LaRhNiSnSb [#129] / DFT (PBEsol) / calculated band gap 0.00 eV
YMnPdSi2, (100) film, about 8 Å thick, with Re for the outermost Mn / PBEsol+DMFT / calculated band gap 0.00 eV
V₅Cr₄Zn [#123], (101) slab, thickness t = 5.7 Å / r2SCAN+rVV10 / calculated band gap 0.00 eV
K6Na6BiSb3 [Cm] / HSE06 hybrid DFT / calculated band gap 0.76 eV
MgV₂O₆ (magnesium metavanadate) [#12] / rSCAN / calculated band gap 2.92 eV
BaNiSn [#198], (110) slab, thickness t = 9.7 Å / r2SCAN meta-GGA / calculated band gap 0.00 eV
HfTaVC₂ [#160], (112̄0) slab, thickness t = 7.8 Å / HSE06 hybrid DFT / calculated band gap 0.00 eV
CaMnRuSi2 [I-4m2] / PBEsol+DMFT / calculated band gap 0.00 eV